Calculated properties

We ran HSEsol on the Ge_Al (q = 0) defect in Ca3AuAl3Ge2 (P31m, no. 157) (27-atom supercell) and found that its D(E) averaged from about 0.4 eV below to about 0.4 eV above EF is 0.182 states/eV per atom. When Ti4MoBi (C2/m, no. 12) is calculated with r²SCAN+rVV10+SOC, the D(E) averaged from about 0.4 eV below to about 0.4 eV above EF is 0.762 states/eV per atom. We ran rVV10 on the (11-20) surface of InAlAs2 (P3m1) (16.6 Å film) (remark: doubtful: it includes the strain energy of another functional's geometry) and found that its γ_surf is 0.63 J m⁻². We ran MVS on the Se_Te defect in PtTe (R-3m, no. 166) (substitution level 1/26) and found that its D(E) averaged from about 0.4 eV below to about 0.4 eV above EF is 0.416 states/eV per atom. We ran GGA-PBEsol on Ti4MnAu3 (P4/mmm, no. 123) and found that its D(E) averaged from about 0.4 eV below to about 0.4 eV above EF is 0.958 states/eV per atom, its spin polarization ratio near the Fermi energy is -0.31 % and its maximum site-projected spin moment is 0.349 Bohr magnetons. When the Si_Sb defect in CaPtSb (Pnma, no. 62) (substitution level 1/8) is calculated with r²SCAN+SOC (remark: doubtful: it includes the strain energy of another functional's geometry), the ΔE_sub is 0.12 eV. We ran r²SCAN on a (11-20)-oriented surface of TiPtGa (P63/mmc, no. 194) (4.4 Å thick film) and found that its average nearest-neighbor distance ⟨dNN⟩ is 2.683 Å, its slab thickness d between the centres of the outermost atoms is 2.830 Å and its shortest interatomic distance d_min is 2.658 Å. When a sheet of MnAsS4 is calculated with LDA, the D(E) averaged from about 0.4 eV below to about 0.4 eV above EF is 0.307 states/eV per atom, the spin polarization ratio near the Fermi energy is -44.77 % and the maximum site-projected spin moment is 2.372 Bohr magnetons. We ran N12 on a 2D slab of AlB2N3 (P63/mcm, no. 193) (1 monolayer) and found that its ionization potential (IP) is 5.20 eV. We ran r²SCAN on a (010)-oriented surface of Ba3MgGe2 (Ibam, no. 72) (7.7 Å thick film) and found that its ionization potential (IP) is 1.77 eV. We ran HSE06 on the As_S defect in CuAlSTe (I212121, no. 24) (substitution level 1/8) and found that its theoretical maximum gap around the Fermi energy is 1.524 eV and its theoretical HOMO-LUMO energy gap ΔEHL is 0.000 eV. When a (10-10)-oriented surface of Hf6GaSb2 (P-62m, no. 189) (19.4 Å thick film) is calculated with r²SCAN-L, the theoretical Eg is 0.00 eV. We ran HSE06 on CuAl2-type Ta2Ni and found that its D(E) averaged from about 0.4 eV below to about 0.4 eV above EF is 0.677 states/eV per atom. We ran B3LYP on the V_O (q = 0) defect in Cd2OS (P3m1, no. 156) (36-atom supercell) and found that its theoretical maximum gap around the Fermi energy is 1.944 eV and its theoretical HOMO-LUMO energy gap ΔEHL is 1.944 eV. When a (10-10)-oriented surface of Ti6Pb2O (P-3m1, no. 164) (20.6 Å thick film) is calculated with vdW-DF2, the D(E) averaged from about 0.2 eV below to about 0.2 eV above EF is 1.140 states/eV per atom. When a (100)-oriented surface of SrPdAuSi2 (I-4m2, no. 119) (8.7 Å thick film) is calculated with r²SCAN+rVV10 (remark: doubtful: it includes the strain energy of another functional's geometry), the γ_surf is 1.20 J m⁻².